Computed values

amorphous In-Zn oxide (In:Zn = 5:1), O atom (neighbours In at 2.17 Å (which has 5 O), In at 2.20 Å (5 O), In at 2.29 Å (5 O), In at 2.45 Å (5 O); 2.4 Å from the defect) at an O vacancy (charge +2; the missing O was bonded to 3 In; nearest metals In at 2.5 Å, In at 2.6 Å, In at 2.6 Å, In at 3.4 Å and In at 3.4 Å); r²SCAN ΔSCF (remark: not checked against measurements; a learned potential made the glass; without the cell's charged background, about 0.2 eV higher per unit of positive charge); ΔEB(O 1s) with respect to the pristine-film O average: 0.72 eV
amorphous Ga-Zn oxide (Ga:Zn = 5:1), O atom (of a hydroxyl; neighbours Ga at 2.08 Å (which has 6 O), Zn at 2.08 Å (3 O), Ga at 2.18 Å (5 O); H at 0.997 Å; 1.0 Å from the defect) at interstitial H (charge -1; as a hydroxyl; nearest metals Zn at 2.2 Å, Ga at 2.6 Å, Ga at 2.7 Å, Ga at 2.8 Å and Ga at 2.9 Å); LAK ΔSCF on r²SCAN geometries (remark: a learned potential made the glass; metals trap two of the electrons; includes a lasting rearrangement of the glass; without the cell's charged background, about 0.2 eV higher per unit of positive charge); ΔEB(O 1s) with respect to the pristine-film O average: 0.42 eV
monoclinic HfO2(001) on amorphous SiO2, O atom (bonded to 2 Si at 1.67 to 1.71 Å and 1 Hf at 2.79 Å; 5.0 Å from the defect's centre; 1.1 Å into the amorphous SiO2 from the interface) at an O vacancy (charge +2; 2.5 Å into the monoclinic HfO2 from the interface) in a stack; PBEsol ΔSCF on HSE06 geometries (remark: atoms' shifts narrowly missed their lab check; one small model of the interface); O 1s BE shift vs. the same atom without the defect: 0.83 eV; initial-state O 1s binding energy shift relative to the same atom in the defect-free structure: 1.03 eV; contribution of final-state screening to the oxygen 1s XPS shift compared with the same atom without the defect: -0.20 eV
a-SiO2 with 2.1 OSiMe3/nm² and 2.1 OH/nm², O atom (in C4H13HfO4; bonded to C and Hf; one of 3 alike) of reacted Hf(OMe)4 (turned into C4H13HfO4 (with H from the slab, on O)), 0.69 nm⁻² coverage; PBEsol ΔSCF on r²SCAN+rVV10 geometries (remark: not checked against measurements; one small patch, and a learned potential made the glass; the surface is metastable, as it has a lower form; other products may be lower); binding-energy shift ΔEb of the O 1s photoemission peak, with O attached to C and Hf in gaseous hafnium(IV) methoxide as the reference: -1.20 eV
B1 magnesium monoxide, complex formed by an oxygen vacancy and gallium at the magnesium position, charge -1, atom: O with 5 Mg at 1.96 to 2.09 Å and 1 Ga at 2.49 Å, 2.5 Å from the defect; HSE06 ΔSCF on r²SCAN geometries (remark: such values missed their lab check; less sure, as charge may have moved towards the hole); ΔBE(O 1s) vs. defect-free bulk: -1.45 eV
wurtzite beryllium monoxide, boron at the beryllium position, charge -1, atom: O with 1 B at 1.53 Å and 3 Be at 1.62 to 1.81 Å, 1.5 Å from the defect; HSE06 ΔSCF on r²SCAN geometries (remark: such values missed their lab check); ΔBE(O 1s) vs. defect-free bulk: -0.61 eV
HfO2/SiO2 on s-Si0.5Ge0.5(001) (pseudomorphic to Si), mean line of the regular O atoms inside the amorphous HfO2 in a stack; r²SCAN ΔSCF on HSE06 geometries (remark: one small model of the interface; the alloy is an ordered stand-in; includes this model's interface dipole); O 1s binding energy shift with respect to the average peak position within the amorphous SiO2 on the upper surface of the channel: -1.46 eV
HfO2/SiO2 on a (110)-oriented silicon substrate, O atom (bonded to 1 Si at 1.59 Å and 1 Hf at 1.97 Å with an angle of 129°; 3.0 Å from the defect's centre; 0.3 Å into the amorphous SiO2 from the SiO2/HfO2 interface nearest the channel's upper face) at an O vacancy (charge 0; 0.9 Å into the amorphous HfO2 from the SiO2/HfO2 interface nearest the channel's upper face) in a stack; r²SCAN ΔSCF on HSE06 geometries (remark: atoms' shifts narrowly missed their lab check; one small model of the interface); ΔEB(O 1s) relative to the average inside the defect-free amorphous SiO2 on the upper channel surface: -1.52 eV
hydroxylated monoclinic HfO2(001) surface (7.6 bridging OH/nm²), O atom (bonded to Mo, and to Hf of the surface) of intact adsorbed MoO2Cl2, 0.95 nm⁻² coverage; HSE06 ΔSCF on r²SCAN+rVV10 geometries (remark: not checked against measurements); O 1s XPS chemical shift referenced to the O atom bonded to Mo in the free MoO2Cl2 molecule: -2.26 eV
non-crystalline Ga-Zn oxide of metal composition Ga:Zn = 1:1, O atom (of those within 4 Å) whose 1s level changes most at an O vacancy holding two H (charge 0); LAK ΔSCF on r²SCAN geometries (remark: not checked against measurements; a learned potential made the glass; some sites include a lasting rearrangement of the glass); mean O 1s core-level binding-energy shift over 8 sites (relative to the O mean in the defect-free film): 0.05 eV; lowest O 1s core-level shift among 8 sites, relative to the mean O 1s binding energy of the defect-free film: -0.89 eV; O 1s BE shift vs. the defect-free film's O mean (highest of 8 sites): 0.54 eV; O 1s ΔBE spread (1σ over 8 sites): 0.52 eV
amorphous HfO2 on monolayer WSe2, O atom (bonded to 3 Hf at 2.02 to 2.11 Å; 2.7 Å from the defect's centre; 4.5 Å into the amorphous HfO2 from the other interface) at interstitial H (charge +1; 6.7 Å into the amorphous HfO2 from the interface) in a stack; r²SCAN ΔSCF on HSE06+D3(BJ) geometries (remark: atoms' shifts narrowly missed their lab check; one small model of the interface; includes a wider rearrangement of the stack); ΔBE(O 1s) vs. the interior mean of defect-free amorphous HfO2: 0.02 eV
In2O3 with an amorphous structure, O atom (of those within 4 Å) whose 1s level changes most at interstitial H (charge -1); r²SCAN ΔSCF (remark: not checked against measurements; a learned potential made the glass; without the cell's charged background, about 0.2 eV higher per unit of positive charge; some sites aren't minima in HSE06; some sites include a lasting rearrangement of the glass; most sites probably have a lower form); mean O 1s core-level binding-energy shift over 28 sites (relative to the O mean in the defect-free film): -0.30 eV; lowest O 1s core-level shift among 28 sites, relative to the mean O 1s binding energy of the defect-free film: -0.85 eV; O 1s BE shift vs. the defect-free film's O mean (highest of 28 sites): 0.35 eV; mean O 1s core-level binding-energy shift over the 10 sites bonded to 3 In (relative to the O mean in the defect-free film): -0.53 eV; mean O 1s core-level binding-energy shift over the 18 sites bonded to 4 In (relative to the O mean in the defect-free film): -0.18 eV
SiO2 on the polar faces of GaN, O atom (bonded to 1 Si at 1.65 Å and 2 Ga at 1.98 to 2.00 Å; 3.0 Å from the defect's centre; 0.6 Å into the amorphous SiO2 from the interface at the Ga face (0001) of GaN) at an N vacancy with added O (charge +1; 1.3 Å into the GaN from the interface at the Ga face (0001) of GaN) in a stack; r²SCAN ΔSCF on HSE06 geometries (remark: atoms' shifts narrowly missed their lab check; one small model of the interface); ΔBE(O 1s) vs. the interior mean of defect-free amorphous SiO2: 0.01 eV
a-In–Ga–Zn–O with cation ratio In:Ga:Zn = 1:2:1, O atom (neighbours Ga at 1.82 Å (which has 4 O), In at 2.11 Å (5 O), In at 2.18 Å (5 O); 3.09 Å from the defect) at an O vacancy (charge 0; the missing O was bonded to 2 In and 1 Ga; nearest metals Zn at 1.5 Å, Ga at 1.8 Å, In at 2.2 Å, In at 2.4 Å and In at 3.7 Å); r²SCAN ΔSCF (remark: not checked against measurements; a learned potential made the glass); ΔEB(O 1s) with respect to the pristine-film O average: 0.01 eV
Al2O3/GaN(0001), O atom (bonded to 2 Al at 1.94 to 1.96 Å and 2 Ga at 2.01 to 2.07 Å; 4.4 Å from the defect's centre; 0.8 Å into the amorphous Al2O3 from the interface at the Ga face (0001) of GaN) at an N vacancy with added 2 F (charge +1; 1.1 Å into the GaN from the interface at the Ga face (0001) of GaN) in a stack; HSE06 ΔSCF (remark: atoms' shifts narrowly missed their lab check; one small model of the interface; the glass has partly ordered; includes a wider rearrangement of the stack); O 1s BE shift vs. the same atom without the defect: 0.51 eV
bilayer of a-SiO2 on top of a-InGaZnO4, O atom (bonded to 1 H at 0.97 Å, 1 Si at 1.67 Å and 1 Zn at 2.05 Å; bonded to the added H; at the interface) at interstitial H (charge +1; 0.6 Å into the amorphous SiO2 from the interface) in a stack; r²SCAN ΔSCF on HSE06 geometries (remark: atoms' shifts narrowly missed their lab check; one small model of the interface); O 1s BE shift vs. the same atom without the defect: 3.60 eV